r2SCAN predicts that La2MgAg3Zn4 (P-4m2) has a n(La 5d) per atom summed over filled states of 2.5, an occupied La 5d band centre relative to EF of -1.90 eV, a n(La 4f) per atom summed over filled states of 0.2, an occupied La 4f band centre relative to EF of -1.42 eV, a n(Ag 4d) per atom summed over filled states of 9.8 and an occupied Ag 4d band centre relative to EF of -5.24 eV.
r2SCAN gives Y2NiPd3Al4 (P-4m2) an atomic volume of 18 A^3/atom.
r2SCAN+U predicts that SrCuTeO5 (C2/c) has an atomic volume of 13 A^3/atom.
r2SCAN gives Ta2NbW (Fm-3m) an absorption cross section per particle volume (C_abs/V) for a small sphere immersed in water, 400 to 700 nm of 14 μm²/μm³ and an absorption cross section per particle volume (C_abs/V) for a small sphere immersed in water, 700 to 1350 nm of 5.3 μm²/μm³.